Compound, Symmetry, Case, lab value, Functional, Remark, Calculated bandgap [eV]
TiV4W, F-43m, -, -, PBEsol, -, 0.00
HgCdZn6Se8, P-42m, -, -, HSE12s, -, 1.99
YScIn2N4, Cm, -, -, HSE03, -, 1.93
GaN (gallium mononitride), R3m, "+1.6% biaxial strain in the (0001) plane, other dimensions held", "unstrained GaN (hexagonal, P63mc): band gap 3.44 eV (298 K)", DD-PBE0, -, 2.89
Sc3Rh3Fe2CoCd3, Imm2, -, -, HSE06, doubtful: it relaxed to a cell whose proportions differ from the given one's by over 8%, 0.00
Cd4S2SeTe, I-42m, -, -, HSE06, -, 1.57
ZnHgTe2, P-4m2, -, -, HSE06, -, 0.94
Ag2In2SeS3, C2, -, -, HSE06, -, 1.40